Calculated properties

According to DFT (r2SCAN), an In atom (bonded to 5 O; to 6 O without the defect; 2.45 Å from the defect) at an O vacancy holding one H (charge +1; as H on metal; the missing O was bonded to 3 In and 1 Ga; nearest metals Ga at 1.9 Å, In at 2.5 Å, In at 2.5 Å, In at 2.6 Å and Ga at 3.3 Å) in amorphous InGaZnO4 of low density (5.53 g/cm³) (remark: such values missed their lab check, which had only other elements; a learned potential made the glass) has a quadrupole coupling C_Q of ¹¹⁵In of 421 MHz and a field-gradient asymmetry η of 0.30.